Zn2TeF8 in No. 12 by r2SCAN → E_hull 130 meV atom⁻¹, energy of cohesion 3.41 eV per atom, calculated density 4.73 g/cc, formation energy with SOC -2.289 eV per atom